DFT results

With LAK on r2SCAN geometries, we obtain for an O atom (bonded to 2 In and 1 Ga at 1.81 to 2.14 Å) in amorphous mixed oxide of indium, gallium and zinc in the atomic proportions 3:2:1 (no defects, quench #7) (remark: such values missed their lab check; a learned potential made the glass) a quadrupole coupling C_Q of ¹⁷O of 4.83 MHz.

Calculations on gaseous MnCp(CO)2(N2)⁺ (doublet, cation of: dicarbonyl(cyclopentadienyl)(dinitrogen)manganese) with PBE0-D3(BJ)//ωB97X-D3(BJ) yield an electronic energy of the quartet relative to the doublet of 0.42 eV and an electronic energy of the sextet relative to the doublet of 0.59 eV.